Simulation summary

1. CaNi₂O₅ (Pmmn): r²SCAN+U formation enthalpy -1.35 eV per atom
2. Bi₂GeTe₄ (R3̄m): r²SCAN+rVV10 formation enthalpy -0.20 eV per atom; vs lab value: formation enthalpy -114 kJ/mol